DFT results

ZnGaAsS (No. 160) by HSE => cell volume per atom 21.6 Å3/atom
Ba-Ag-Ga compound BaAgGa (No. 198) by r²SCAN => charge-current spin polarization Pj (majority spin positive) 0.00 %, smallest unscreened plasma frequency for any polarisation direction 1.59 eV, max. eigenvalue of the ωp tensor 1.59 eV, ρλ product 70.8 10⁻¹⁶ Ω m², ρ0λ along the optimal transport axis 70.8 10⁻¹⁶ Ω m², worst-axis ρλ product 70.8 10⁻¹⁶ Ω m²
NaHgBr3 (Pnma) by HSE => calculated band gap Eg 3.26 eV
cadmium rhodium sulfide CdRh₂S₄ (No. 227) by r²SCAN => κL along a at room temperature (BTE, r2SCAN) 17.61 W m⁻¹ K⁻¹, lattice thermal cond. κ_latt ∥ b (T = 300 K, r2SCAN, Boltzmann eq.) 17.61 W m⁻¹ K⁻¹, lattice thermal conductivity along [001] at room temperature obtained by solving the BTE with r2SCAN force constants 17.61 W m⁻¹ K⁻¹, Λ50 at room temperature (phonon BTE, r2SCAN) 133.2 nm, κL (avg., isotopically pure, 300 K, r2SCAN-BTE) 18.05 W m⁻¹ K⁻¹, relative weight of four-phonon processes in the scattering of heat-conducting phonons at room temperature (r2SCAN Boltzmann transport) 6.0 %
iron silicide Fe₈Si (No. 139), (001) facet by r²SCAN => E_surf 2.36 J/m2
calcium aluminum antimonide Ca₃AlSb₃ (No. 62) by G0W0@r2SCAN (with r2SCAN's spin-orbit coupling added) => calculated lowest direct energy gap at the G0W0 level including spin–orbit interaction 0.93 eV, calculated G₀W₀+SOC gap difference Eg(direct) − Eg(fundamental) 0.00 eV
OII-hafnia by r²SCAN => calculated density 11.76 g/cm^3, energy above the lowest-energy combination of other phases 116 meV atom⁻¹, cohesion energy 7.70 eV atom⁻¹ [lab value: HfO2 (phase not stated): cohesive energy = 7.98 eV per atom (atomization enthalpy at 298 K, from measured heats, thermochemical cycle); HfO2 (tetragonal, P42/nmc): density = 10.01 g/cm³ (theoretical density)]
nickel germanide Ni₇Ge (No. 225), (100) facet by r²SCAN => E_surf 2.33 J/m2
BaSiO₃ (barium metasilicate) (No. 19) by a fit to the RPA's screening (on r2SCAN's bands) => inverse range of the dielectric screening 1.37 Å⁻¹
lithium magnesium indium telluride LiMg₂InTe₄ (No. 121) by strained cells' stresses (r2SCAN+rVV10) => longitudinal modulus used as AMSET input 49 GPa
ZnAlPS (R3m) by perturbation theory (r2SCAN) => high-frequency dielectric constant used as input to AMSET 6.3
Ca3Ga3NbSi2O14 (P321) by G0W0@r2SCAN (with r2SCAN's spin-orbit coupling added) => calculated lowest direct energy gap at the G0W0 level including spin–orbit interaction 6.35 eV, calculated G₀W₀+SOC gap difference Eg(direct) − Eg(fundamental) 0.05 eV